{"compound": "double perovskite La2ZnTiO6", "method": "r²SCAN", "energy released on reacting with solid Si [eV per Si atom]": 3.42, "relative mass increase Δm/m0 for the first Si uptake step [%]": 2.9}
{"compound": "strontium magnesium niobium oxide Sr3MgNb2O9", "space_group": "P-3c1", "method": "r²SCAN", "energy released on reacting with solid Si [eV per Si atom]": 1.24, "relative mass increase Δm/m0 for the first Si uptake step [%]": 16.8}